First-principles data

| compound | symmetry | case | functional | theoretical band gap [eV] |
|---|---|---|---|---|
| RbLiZnO<sub>2</sub> | P3m1 | in the KLiZnO<sub>2</sub> lattice | B1WC | 3.5 |